The reaction O-H* + [Cu(iPr-amd)]2 → O-Cu2(iPr-amd)* + HiPr-amd (first ligand exchange; iPr-amd = N,N'-diisopropylacetamidinato) on α-cristobalite SiO₂(101) slab with 4.9 single Si–OH groups per square nanometer of surface (cell area 1.63 nm²) was studied in HSE06-D3(BJ)//r2SCAN+rVV10 (remark: not checked against measurements), where its adsorption energy before reaction (negative if bound) equals -1.79 eV, its reaction energy (from the separated reactants to the separated products) equals -0.09 eV, its reaction energy (from the separated reactants to the separated products, at the best site found) equals -0.19 eV, its reaction energy (from the separated reactants to the adsorbed products, before desorption) equals -1.30 eV and its desorption energy of the gaseous product equals 1.20 eV.
Within rev-vdW-DF2, the reaction Zr(CH3O)(MeCp)2(CH3)(g) + 2 [Al(N(CH3)2)3]2(g) → ZrAl3(s) + Al(MeCp)(g) + 7/6 cyclo[C(CH2)CHCHCHCH](g) + 12 CH3NCH2(g) + CO(g) + 9 H2(g) (remark: this method missed its lab check, putting depositions too far uphill) is found to have an electronic reaction energy of 27.14 eV, a reaction free energy with each gas at 1 bar (200 °C) of 8.77 eV, a reaction free energy with each gas at 1 bar (300 °C) of 5.57 eV and a reaction free energy with each gas at 1 bar (400 °C) of 2.36 eV.
The reaction Al-O + CH3OH → Al-OCH3 + H-O of one molecule with one Al-O bond in amorphous LaAlO3 (mean over 2 typical bonds) was studied in rev-vdW-DF2 on r2SCAN+rVV10 geometries (remark: barely checked against measurements; a learned potential made the glass; probably about 0.2 eV too low, to judge by coupled cluster on molecules; the search is unsure in glasses with a metal; many such bonds gave no path; the molecule may have easier ways to react; at some sites the attacked bond doesn't fully break; at some sites a higher saddle may lie on the way), where its transition-state energy (relative to the free gas and the empty glass) equals 3.19 eV.
Within RPBE//rev-vdW-DF2, the reaction MoO2(acac)2* → MoO2(CH3C(O)CC(CH3)O)(acac)* + H* on Mo(110) precovered with 14.3 Al per nm² (1.75 nm² cell, acac: acetylacetonate) (remark: the barrier may be too high, as the path starts above the reactants' lowest state) is found to have an activation barrier from the adsorbed reactant of 0.91 eV, an energy of the transition state relative to the gas-phase reactant of -1.28 eV and an energy of the transition state less that on the clean surface, both relative to the gas of 0.75 eV.
Within r2SCAN+rVV10, the etch step (*Si)2(*SiH)Si• + F2(g) → (*Si)2(*SiH)SiF + F(g) (the dangling bond taking F from F2) on Si(100)(2×1) with two H atoms per dimer (one on each Si) (cell area 1.18 nm²) (remark: its k-points omit Γ, so the gap may be too wide) is found to have a highest occupied level of the slab (before the step, relative to vacuum) of -5.11 eV and a lowest unoccupied level of the slab (before the step, relative to vacuum) of -3.98 eV.
Within HSE06-D3(BJ)//r2SCAN+rVV10, the etch step (*N)2SiF2 + HF(g) + H2O(g) → (*N)SiF3 + *NH + H2O(g) (HF breaking the Si-N back bond, with H2O as the proton's relay; once the site has reacted with 1 HF; the site also has a dative bond to *NH) on non-crystalline Si₃N₄ with surface concentrations [NH₂] = 4.3 nm⁻² and [NH] = 4.3 nm⁻² (at the Si that starts bonded to F at 1.64, F at 1.68, N at 1.86, N at 1.96 and N at 1.96 Å, whose 1.86 Å bond breaks, 1.16 nm² cell) (remark: includes the relief of any strain from the step before; its edge-sharing tetrahedra may be unusually reactive; one patch of a glass that a learned potential made; one site of one small amorphous model; other bonds change too; the surface is metastable, as it has a lower form) is found to have a theoretical gap of the thin slab with its surface states (after the step, with any gaseous product gone) of 4.88 eV, a highest occupied level of the slab (after the step, with any gaseous product gone, relative to vacuum) of -5.74 eV and a lowest unoccupied level of the slab (after the step, with any gaseous product gone, relative to vacuum) of -0.86 eV.
Within r2SCAN, an In atom (bonded to 6 O; 3.75 Å from the defect) at an O vacancy with one H 2.7 Å away (charge -1; as H on metal; the missing O was bonded to 2 In and 1 Zn; the metals nearest to the vacant site are Zn at 1.7 Å, In at 1.7 Å, In at 2.3 Å, Zn at 3.2 Å and In at 3.3 Å) in a-InGaZnO₄ (low density, 5.53 g/cc) (remark: such values missed their lab check, which had only other elements; a learned potential made the glass; metals trap two of the electrons, and in HSE06 such forms are almost never as stable as charge +1) is found to have a quadrupole coupling C_Q of ¹¹⁵In of 224 MHz and a field-gradient asymmetry η of 0.76.
Within r2SCAN, a regular Si-Si bond with 2 added Cl in the interfacial region of nitrided SiO₂ on Si(001) (located in Si, interface 1 at a distance of 1.2 Å) (remark: one site in one model; the defect moves or rebonds away from this site; not checked against measurements) is found to have a binding energy (positive if bound) relative to 2 free Cl atoms (charge 0 before and after) of 3.63 eV, a binding energy (positive if bound) relative to 2 free Cl atoms (Fermi level at the VBM of Si) of 3.63 eV, a binding energy (positive if bound) relative to 2 free Cl atoms (Fermi level at mid-gap of Si) of 3.63 eV and a binding energy (positive if bound) relative to 2 free Cl atoms (Fermi level at the CBM of Si) of 3.63 eV.